Simulation summary

| Crystal | Functional | Remark | log10 of the forward reaction rate per site in s⁻¹ at unit coverages and 200 °C | log10 of the forward reaction rate per site in s⁻¹ at unit coverages and 300 °C | log10 of the forward reaction rate per site in s⁻¹ at unit coverages and 400 °C |
|---|---|---|---|---|---|
| reaction RhCp(CO)2* + O* → Rh(cyclo[CCHCHCHCH])(CO)2* + OH* on Rh(211) | harmonic transition-state theory on optB88-vdW//rev-vdW-DF2 | the same calculation in rev-vdW-DF2 missed its lab check on barriers; a bond is so stretched that an adsorbate may be little more than its pieces; the barrier may be far too high, as the path may not begin at the reactant's lowest pose | -2.2 | 0.4 | 2.3 |